Simulation summary

When Zr<sub>2</sub>S<sub>3</sub>Se (space group P3m1) (constrained to the Mo<sub>2</sub>S<sub>3</sub>Se lattice) is calculated with HSE06+D3(BJ), the calculated band-gap energy is 0.00 eV.
We ran HSE06 hybrid DFT on ZrZnAl2 (space group Cmmm) and found that its calculated band-gap energy is 0.00 eV.
We ran r2SCAN+rVV10 on CdZn<sub>3</sub>Pb<sub>2</sub>O<sub>8</sub> (space group R-3m) and found that its calculated band-gap energy is 0.00 eV.
We ran HSE06 hybrid DFT on SrPbAs (space group Cmcm) and found that its calculated band-gap energy is 0.00 eV.
When stannite copper zinc tin sulfide (ε = +2.25% along [100], all other strain components zero) is calculated with N12, the calculated band-gap energy is 0.32 eV.
We ran HSE12s on SrHg<sub>2</sub>In<sub>2</sub> (space group I4/mmm) (constrained to the SrHg<sub>2</sub>Al<sub>2</sub> lattice) and found that its calculated band-gap energy is 0.00 eV.
We ran DSH on Hf<sub>2</sub>ZrS<sub>4</sub>Se<sub>2</sub> (space group Cm) and found that its calculated band-gap energy is 1.79 eV.
When ZnHfO<sub>3</sub> (space group R-3) is calculated with evGW@r2SCAN, the calculated band-gap energy is 6.47 eV.